Simulation summary

1. bare Cu(111), (cyclopentadienyl)tris(dimethylamido)hafnium adsorbed on a full inhibitor layer of butylphosphonic acid (bound by BuPO3H2 → PC4H10O3* + ½ H2; 5.4 per nm²), less one molecule per cell,, 1.48 nm² cell: r2SCAN+rVV10 (remark: not checked against measurements; the reference layer relaxed to a lower form) molecular adsorption energy (negative if bound) -0.59 eV
2. second transition state in the aqueous cleavage of the Mo-O bond of MoO2(OH)-OMoO2OH (a cluster model of MoO3) by H2O2 (keeping its O-O bond), 3 further explicit waters, etchant at 1 mol/L, a path on which the metal first binds the new group; at this point: H transfer: B3LYP-D4/C-PCM molybdenum–oxygen separation along the bond to the leaving group 2.001 Å, magnitude of the imaginary wavenumber 426 cm^-1
3. gas-phase reaction GaMe2(OiPr) + H2O → GaMe2(OH) + iPrOH: transition-state theory on CCSD(T)//PBE0-D3(BJ) (remark: not checked against measurements; the saddle lies below the separated products; the reactants first form a complex; the barrier from the reactants' complex may be much higher) base-10 logarithm of the per-molecule reaction rate in s⁻¹ at 200 °C and p(co-reactant) = 100 Pa 5.5, base-10 logarithm of the per-molecule reaction rate in s⁻¹ at 300 °C and p(co-reactant) = 100 Pa 4.9, base-10 logarithm of the per-molecule reaction rate in s⁻¹ at 400 °C and p(co-reactant) = 100 Pa 4.4
4. O(2×2)/Ru(0001) surface with hcp-site O at 1/4 ML coverage, surface Ru atom (bonded to H, O and 9 Ru, and to Ge of the adsorbate; 1.0 Å below the adsorbate-free surface's top heavy atom) beside reacted GeH4 (split into GeH3 (on Ru) and H (on Ru)), adsorbed at an areal density of 0.99/nm²: r2SCAN ΔSCF on r2SCAN+rVV10 geometries (remark: its lab check passed, but had no case like this; other products may be lower) Ru 3d5/2 XPS peak position on a Fermi-referenced binding-energy scale calibrated with one measured line 280.01 eV, Ru 3d5/2 CLS relative to the substrate component 0.02 eV, Ru 3d5/2 CLS in the initial-state approximation, relative to the substrate peak 0.02 eV, Ru 3d5/2 final-state shift vs. the substrate line 0.00 eV
5. α-Al2O3 (R-3c), Nb on Al's site, charge +2, no free-carrier scattering, 1e20 defects/cm³, averaged over directions: r2SCAN + T-matrix and Boltzmann transport (remark: this method missed its lab check on dopants that give free carriers; the defect's scattering is probably a little low; may not be converged in the phonon mesh) lattice thermal conductivity suppression (1 − κ_L/κ_L,0) at 300 K 29 %, additional thermal resistivity at 300 K 10 m K/kW
6. gaseous ZrCl(NH2)2, name: diamidochlorozirconium: ωB97M-V//ωB97X-D3(BJ) Zr 4d AO contribution to the excess-electron MO (optimized anion) 52 %, Zr 5s AO contribution to the excess-electron MO (optimized anion) 41 %, excess-electron orbital weight outside the occupied free-atom shells (relaxed anion) 5 %, r_rms of the extra electron's orbital in the relaxed anion 2.3 Å
7. CH3CH(CH)CH3* on Al/Co-terminated CoAl(110): rev-vdW-DF2 (remark: some starts fell apart, so it may be short-lived) q_ads (Bader) -0.65 e, adsorption-induced work function shift Δφ for a surface area of 0.91 nm² per adsorbate -0.74 eV, highest adsorbate normal-mode frequency (harmonic approximation) 3007 cm^-1
8. Mo(110)-(2×1) with 0.5 ML of O in threefold hollow sites, B atom (bonded to 4 H and B; 2.5 Å above the adsorbate-free surface's top heavy atom) of intact adsorbed B2H6, adsorbed at an areal density of 0.89/nm²: r2SCAN on r2SCAN+rVV10 geometries (remark: at best metastable, as a reacted form is lower) ground-state partial charge on B from Bader analysis 1.82 e, Bader charge of B with the core hole (hole charge included) -0.20 e, screening electrons gained by the adsorbate with the core hole (Bader count, which overstates charge transfer) 0.73
9. α-quartz silica (P3_221), O-site vacancy (VO), charge -1, spin 1/2, about C1 symmetry, nucleus: O with 2 Si at 1.60 to 1.61 Å, 3.79 Å from the atom with the most spin: r2SCAN on HSE06 geometries (remark: a lower, rearranged state exists) C_Q(¹⁷O) -5.30 MHz, Voronoi spin population of the atom 0.021 electrons
10. SiI3CH3/MoSi2(110) (tetragonal phase, Mo/Si-terminated): optB88-vdW//rev-vdW-DF2 (remark: the same calculation in rev-vdW-DF2 missed its lab check) energy of adsorption (negative = exothermic) -2.94 eV, formation energy with CH4(g), SiH4(g), HI(g) and H2(g) as reference species -4.94 eV
11. gaseous Ru(CO)(PH3), name: carbonyl(phosphine)ruthenium: ωB97M-V//ωB97X-D3(BJ) (remark: not checked against measurements; a ground state's spin is unsure) vertical IP 6.96 eV, AIE 6.50 eV
12. the reaction CHC* → C2* + H* on Co/Si-terminated CoSi2(110): rev-vdW-DF2 (remark: this method missed its lab check) E_a from the adsorbed reactant 1.29 eV
13. non-crystalline InGaZnO4 formed by cooling at 3 kelvin per picosecond, O atom (bonded to 2 In and 1 Zn at 1.95 to 2.10 Å), quenched, defect-free, sample ID 8: DFT-r2SCAN (remark: such values missed their lab check; a learned potential made the glass; the sign means little, as η is near 1) ¹⁷O quadrupole coupling constant (C_Q) 2.95 MHz, electric-field-gradient (EFG) asymmetry η 0.99
14. a 6-atom Ir cluster on bare β-Mo2N(001): DFT-PBEsol (remark: the same calculation in r2SCAN+rVV10 missed its lab check; reactions weren't searched for, so a lower one may exist) energy of the configuration with broken surface bonds relative to the lowest-energy intact one -0.48 eV
15. HfF4(100) with a single extra HfF4 formula unit, reaction Hf* + F* + Hhfac(g) → Hf(hfac)* + HF(g) at the added Hf atom (originally bonded to 6 F), 1.52 nm² supercell: rev-vdW-DF2//r2SCAN+rVV10 (remark: not checked against measurements) reaction energy of ligand uptake -0.56 eV
16. CHCHCHCHCHC* → CHCHCHCHC* + CH* step on the Al-terminated (110) facet of γ-TiAl: RPBE//rev-vdW-DF2 E_a from the adsorbed reactant 0.72 eV